Calculated properties

We ran PBEsol on SbGa$_{2}$AlN$_{4}$ (Pm) and found that its V/N is 12 Å³/atom. When CoNi$_{2}$TeO$_{6}$ (R3) (+1.5% biaxial strain in the (0001) plane) is calculated with PBE, the net spin moment is 0.3 μB per atom. When Rb$_{2}$AuInI$_{6}$ (Fm-3m) is calculated with WC, the density of electronic states g(E) within roughly 0.2 eV on either side of the Fermi level is 0.224 states/eV per atom. We ran LDA on HfTa2C3 (Immm) and found that its B$_{0}$ is 328 GPa.